Crystal	Case	Theory	Remark	Intrinsic coercive field from the path's steepest slope (forward) [MV/cm]	Intrinsic coercive field from the path's steepest slope (backward) [MV/cm]
polar orthorhombic (Pca21) ZrO2 with In on 6.25% of the cation sites and Ta on 6.25% of the cation sites	stress-free, one quasi-random Zr28In2Ta2O64 cell, uniform polarization reversal with oxygen crossing the cation planes, through Pbcm	GGA-PBEsol	the same calculation in r2SCAN+rVV10 missed its lab check; real films switch at far lower fields	14.5	14.3
Ti-doped polar orthorhombic ZrO2 (Pca2₁) with Ti on 6.25% of cation sites	ε = -2% (biaxial), (001) film, Zr30Ti2O64 SQS supercell, uniform P reversal, oxygen moving across the cation planes via a Pbcm structure	GGA-PBEsol	the same calculation in r2SCAN+rVV10 missed its lab check; real films switch at far lower fields	14.5	14.2
Y-substituted polar orthorhombic Hf0.5Zr0.5O2 with Y on 6.25% of cation sites, having compensating vacancies on 1.56% and uncompensated vacancies on 1.56% of its O sites	zero external stress, one special quasi-random Hf15Zr15Y2O62 cell, domain-wall-free switching with interchange of the spacer and polar layers	DFT-LDA	the same calculation in r2SCAN+rVV10 missed its lab check; an electronic state is unsure; real films switch at far lower fields	9.0	11.6
Y,Si-codoped polar orthorhombic (Pca2_1) HfO2 with Y on 6.25% and Si on 3.12% of the cation sites and compensating vacancies on 1.56% of the O sites	zero external stress, one special quasi-random Hf29Y2SiO63 cell, domain-wall-free switching with interchange of the spacer and polar layers	r2SCAN meta-GGA	the same calculation in r2SCAN+rVV10 missed its lab check; includes an atom's hop to another site; another path to the same state is lower; real films switch at far lower fields	14.2	9.3
polar orthorhombic (Pca21) ZrO2 with Y on 6.25% of the cation sites and Nb on 6.25% of the cation sites	stress-free, one quasi-random Zr28Y2Nb2O64 cell, uniform polarization reversal with oxygen crossing the cation planes, through Pbcm	DFT-LDA	the same calculation in r2SCAN+rVV10 missed its lab check; real films switch at far lower fields	14.3	14.5
polar orthorhombic (Pca21) Hf0.5Zr0.5O2 with Si on 6.25% of the cation sites	stress-free, one quasi-random Hf15Zr15Si2O64 cell, uniform polarization reversal with oxygen crossing the cation planes, through Pbcm	r2SCAN meta-GGA	the same calculation in r2SCAN+rVV10 missed its lab check; real films switch at far lower fields	20.1	19.5
wurtzite-structure Al0.75Sc0.25N with 16.7% of its cation sites occupied by Y	(0001) film, -3% biaxial strain, Al28Sc12Y8N48 SQS cell, homogeneous polarization switching via the h-BN-like structure	r2SCAN meta-GGA	the same calculation in r2SCAN+rVV10 missed its lab check; real films switch at far lower fields	38.8	38.2
Gd,Ti-codoped polar orthorhombic (Pca2_1) Hf0.5Zr0.5O2 with Gd on 6.25% and Ti on 3.12% of the cation sites and compensating vacancies on 1.56% of the O sites	zero external stress, one special quasi-random Zr15Hf14Gd2TiO63 cell, domain-wall-free switching with interchange of the spacer and polar layers	r2SCAN meta-GGA	the same calculation in r2SCAN+rVV10 missed its lab check; real films switch at far lower fields	9.1	7.2
wurtzite-structure AlN with 8.33% of its cation sites occupied by In	(0001) film, -2% biaxial strain, Al44In4N48 SQS cell, homogeneous polarization switching via the h-BN-like structure	DFT-LDA	the same calculation in r2SCAN+rVV10 missed its lab check; real films switch at far lower fields	48.4	48.3
polar orthorhombic (Pca21) Hf0.5Zr0.5O2 with Ti on 6.25% of the cation sites	(111) film at 0% biaxial strain, one quasi-random Hf15Zr15Ti2O64 cell, uniform polarization reversal with oxygen crossing the cation planes, through Pbcm	r²SCAN+rVV10	this method missed its lab check; real films switch at far lower fields	14.4	15.1
polar orthorhombic (Pca21) ZrO2 with Sr on 3.12% of the cation sites and compensating vacancies on 1.56% of the O sites	(001) film at -2% biaxial strain, one quasi-random Zr31SrO63 cell, uniform polarization reversal with oxygen crossing the cation planes, through Pbcm	GGA-PBEsol	the same calculation in r2SCAN+rVV10 missed its lab check; real films switch at far lower fields	16.2	17.7
polar orthorhombic (Pca21) ZrO2 with Y on 6.25% of the cation sites and Ta on 6.25% of the cation sites	(001) film at -2% biaxial strain, one quasi-random Zr28Y2Ta2O64 cell, uniform polarization reversal with oxygen crossing the cation planes, through Pbcm	DFT-LDA	the same calculation in r2SCAN+rVV10 missed its lab check; real films switch at far lower fields	16.8	17.2
wurtzite-structure GaN with 16.7% of its cation sites occupied by Lu	(0001) film, +2% biaxial strain, Ga40Lu8N48 SQS cell, homogeneous polarization switching via the h-BN-like structure	r2SCAN meta-GGA	the same calculation in r2SCAN+rVV10 missed its lab check; real films switch at far lower fields	30.2	30.4
Si-doped polar orthorhombic ZrO2 (Pca2₁) with Si on 6.25% of cation sites	ε = -1% (biaxial), (111) film, Zr30Si2O64 SQS supercell, uniform P reversal, oxygen moving across the cation planes via a Pbcm structure	r2SCAN meta-GGA	the same calculation in r2SCAN+rVV10 missed its lab check; real films switch at far lower fields	30.3	18.4
wurtzite-structure ZnO with 66.7% of its cation sites occupied by Mg	(0001) film, +2% biaxial strain, Mg32Zn16O48 SQS cell, homogeneous polarization switching via the h-BN-like structure	r²SCAN+rVV10	this method missed its lab check; real films switch at far lower fields	6.2	6.2
polar orthorhombic (Pca21) Hf0.5Zr0.5O2 with Mg on 3.12% of the cation sites and compensating vacancies on 1.56% of the O sites	ε = -3% (biaxial), (111) film, Zr16Hf15MgO63 SQS supercell, uniform P reversal, oxygen moving across the cation planes via a Pbcm structure	r²SCAN+rVV10	this method missed its lab check; real films switch at far lower fields	14.0	14.3